Hf2S (space group No. 194), non-spin-polarized / DFT (r2SCAN) / atomic volume: 19.4 Å^3/atom
Au3Sn4 (space group R-3m) / r2SCAN+rVV10 / atomic volume: 23.6 Å^3/atom